{"compound": "bare α-Al2O3(0001)", "system": "reaction Al* + 2 Zn(CH3)2(g) → [2 Zn in Al's place, with 1 CH3 adsorbed]* + Al(CH3)3(g) at a top Al atom (originally bonded to 3 O), 1.37 nm² cell", "method": "rev-vdW-DF2//r2SCAN+rVV10", "remark": "not checked against measurements", "reaction energy of the conversion [eV]": 1.52}
{"compound": "amorphous oxide with a metal composition of In:Ga:Zn = 2:3:1", "system": "Ga atom (with a share of the trapped electrons; neighbours O at 1.88, 1.88 and 2.07 Å; nearest metal In at 2.72 Å; 1.45 Å from the defect) at an O vacancy (charge 0; the missing O was bonded to 2 In and 1 Ga; nearest metals Ga at 1.5 Å, In at 2.4 Å, In at 2.5 Å, Zn at 2.9 Å and Ga at 2.9 Å)", "method": "r2SCAN ΔSCF", "remark": "not checked against measurements; a learned potential made the glass", "core-level Ga 2p binding-energy shift (relative to its element's mean in the defect-free film) [eV]": -0.61}
{"compound": "(100) silicon with a 2×1 dimer reconstruction and every dimer atom singly H-terminated", "system": "etch step Br2(g) → Br (held as an anion, near the surface but with no covalent bond to it) + Br (on a further Si and its neighbour Si), with the surface's Si-Si parted (the first reaction of Br2 near the Si-Si dimer bond of (*Si)2(*SiH)SiBr), 1.18 nm² supercell", "method": "HSE06-D3(BJ)//r2SCAN+rVV10", "remark": "r2SCAN+rVV10 missed its lab check on barriers; another bond may react more easily", "activation barrier (from the adsorbed state) [eV]": 0.47, "transition-state energy (relative to the separated reactants) [eV]": 0.03, "reverse barrier [eV]": 0.12, "overall barrier (largest rise from any state to a later one) [eV]": 0.47}
{"compound": "gaseous ScOBr", "system": "name: bromooxoscandium", "method": "binary-encounter-Bethe (BEB) theory on G0W0 levels//ωB97X-D3(BJ)", "remark": "not checked against measurements", "total electron-impact ionization cross section at 12 eV [Å²]": 0.861, "total electron-impact ionization cross section at 15 eV [Å²]": 2.71, "total electron-impact ionization cross section at 20 eV [Å²]": 5.09, "total electron-impact ionization cross section at 30 eV [Å²]": 7.87, "total electron-impact ionization cross section at 50 eV [Å²]": 9.91, "total electron-impact ionization cross section at 70 eV [Å²]": 10.3}
{"compound": "h-boron nitride", "system": "B–H defect pair (B_N–H_i), at the measured lattice, charge 0, spin 1/2, about Cs symmetry, nucleus: N with 3 B at 1.43 to 1.46 Å, 2.66 Å from the atom with the most spin, mean of 2 alike", "method": "r2SCAN on HSE06 geometries", "remark": "in a test radical the isotropic part was over 25% off the all-electron value", "isotropic ¹⁴N hyperfine coupling a [MHz]": 4.05, "axial ¹⁴N hyperfine coupling b (A∥ = a + 2b) [MHz]": 1.79}
{"compound": "the reaction Al(dmap)(CH3)* → Al(dmap)* + CH3* on Al-terminated Ni2Al3(10-11)", "system": "dmap: 1-dimethylamino-2-propoxide", "method": "harmonic transition-state theory on RPBE//rev-vdW-DF2", "log10 of the forward rate constant in s⁻¹ (200 °C)": 3.2, "log10 of the forward rate constant in s⁻¹ (300 °C)": 4.8, "log10 of the forward rate constant in s⁻¹ (400 °C)": 5.9, "log10 of the backward rate constant in s⁻¹ (300 °C, per site at unit coverages)": 3.0}
{"compound": "SiO2(101) (α-cristobalite, 4.9 single silanols/nm²)", "system": "band of the Si-O stretch of O bonded to Hf and Si (mixed with the Hf-O stretch of O bonded to Hf and Si; one mode per cell) at the reacting site after the step O-HfCl3* + O → O-HfOCl2* + Cl (earlier: HfCl4 binds at O-H and loses Cl as HCl), 1.6 nm² supercell", "method": "DFT-PBEsol", "remark": "such values missed their lab check in r2SCAN+rVV10; the product may have lower forms", "harmonic wavenumber [cm-1]": 981}
{"compound": "amorphous-phase TiSi2O6", "system": "one NO molecule", "method": "transition-state theory on r2SCAN+rVV10", "remark": "not checked against measurements; a learned potential made the glass; the search can miss sites where the gas takes an electron or reacts; may hold only below about 10^5 Pa; uncertain by an order of magnitude or more; a real film may be far more permeable; in some cells the top is approximate, as no saddle converged", "log10 of the permeability in mol/(m s Pa) (dilute gas, 25 °C, median over 5 cells)": -28.1}